First-principles data

sodium hexachloroplumbate (P3̄m1, #164) by HISS+SOC => electron band mass 0.69 m₀
LiNbTeO₆ (R3, #146) by DFT-PBEsol => direction-averaged n(0) 2.286, linear birefringence (e-ray index minus o-ray index) 0.053
Ga2CO (R-3m), on the lattice of Al2CO by DFT-PBEsol => frequency of the lowest Γ-point optical mode (negative values denote imaginary frequencies) 71.24 cm⁻¹
Au₅AgAl (P4/mmm, #123) by DFT (LDA) (remark: doubtful) => density of electronic states g(E) within roughly 0.2 eV on either side of the Fermi level 0.309 states/eV per atom
AlPS3 (C2/m) by HSE06+D3(BJ) => computed VBM–CBM gap 2.0 eV
ordered Sn₀.₂₅Si₀.₃₇₅Ge₀.₃₇₅ (Pm, #6) by DFT-PBEsol => modulus of rigidity (Hill average) 42.22 GPa, modulus of elasticity (Hill average) 104.7 GPa, highest phonon frequency at q = 0 for the cell used in the calculation 385.2 cm⁻¹, excess enthalpy over a mechanical mixture of Pmn21 SnGe₃ and Pmn21 SnSi₃ 10.72 meV/atom, Hill-averaged Poisson ratio 0.240, theoretical Vickers hardness (Hv, empirical model) 6.376 GPa
Sr₃Al₂Se₆ (I4/mmm, #139) by MACE-MPA-0 (machine-learned potential) => C44 12.10 GPa, Hill-averaged Poisson ratio 0.353
LiTaOsGe (F4̄3m, #216), on the lattice of LiTaOsSi by PBE0 => computed direct gap Eg,dir 2.895 eV
LaAgPt2Al2 (Cccm) by hybrid DFT (HSE06) (remark: doubtful: the cell and its end members may not have kept one structure) => excess enthalpy over a mechanical mixture of P6/mmm LaAg₃Al₂ and P6/mmm LaPt₃Al₂ 27.74 meV/atom
YCu₂Al₃ (P6/mmm, #191) by hybrid DFT (HSE06) => density of electronic states g(E) within roughly 0.2 eV on either side of the Fermi level 0.217 states/eV per atom, modulus of rigidity (Hill average) 76.00 GPa, modulus of elasticity (Hill average) 182.2 GPa, C11 188.2 GPa, C12 46.45 GPa, C13 58.28 GPa
MnPt₅ (Cmmm, #65), +2% biaxial strain in the (010) plane by DFT-PBEsol (remark: without LO-TO splitting) => highest-frequency Γ mode without LO–TO splitting 216 cm⁻¹
ordered Zr₀.₅Ti₀.₅Al₃ (P6̄m2, #187) by DFT (r2SCAN) => average volume per atom 16 A^3/atom